Crystal	Symmetry	Method	Result
SrCa2MgAu4	R-3m	r2SCAN	400–700 nm absorption cross section per volume of a sphere in water in the small-particle limit 31 μm²/μm³; 700–1350 nm absorption cross section per volume of a sphere in water in the small-particle limit 4.9 μm²/μm³
Hf2PdAu6	C2/m	r2SCAN	Pd NQCC (absolute value) 147 MHz; highest pure quadrupole resonance frequency of palladium 43.4 MHz